Computed values

Calculations on an In atom (bonded to 5 O at 2.05 to 2.32 Å) in amorphous In-Zn oxide (In:Zn = 2:1) (defect-free, quenched sample 4) with HSE06 on r²SCAN geometries (remark: such values missed their lab check, which had only other elements; a learned potential made the glass) yield an indium-115 quadrupolar coupling C_Q of 337 MHz. With r2SCAN meta-GGA, we obtain for an In atom (bonded to 6 O at 2.07 to 2.29 Å) in amorphous In-Ga-Zn-O (In:Ga:Zn = 5:1:3) (undefected host, quenched structure no. 5) (remark: such values missed their lab check, which had only other elements; a learned potential made the glass) an indium-115 quadrupolar coupling C_Q of -225 MHz and an asymmetry η_Q of the quadrupole coupling tensor of 0.21. With HSE06 on r²SCAN geometries, we obtain for an In atom (bonded to 5 O; 3.24 Å from the defect) at an O vacancy holding one H (charge -1; as H on metal; the missing O was bonded to 1 In, 1 Ga and 1 Zn; nearest metals In at 1.8 Å, Zn at 2.1 Å, Ga at 2.3 Å, In at 3.2 Å and In at 3.3 Å) in amorphous In-Ga-Zn-O (In:Ga:Zn = 2:3:1) (remark: such values missed their lab check, which had only other elements; a learned potential made the glass; it may ionize in a larger cell; metals trap two of the electrons, and in HSE06 such forms are almost never as stable as charge +1; includes a lasting rearrangement of the glass) an indium-115 quadrupolar coupling C_Q of 146 MHz. Calculations on an In atom (bonded to 6 O; 3.69 Å from the defect) at interstitial H (charge +1; as a hydroxyl; nearest metals In at 2.6 Å, Ga at 2.6 Å, In at 2.7 Å, In at 3.1 Å and In at 3.2 Å) in amorphous In-Ga-Zn-O (In:Ga:Zn = 2:1:3) with LAK on r²SCAN geometries (remark: such values missed their lab check, which had only other elements; a learned potential made the glass; includes a lasting rearrangement of the glass) yield an indium-115 quadrupolar coupling C_Q of 130 MHz.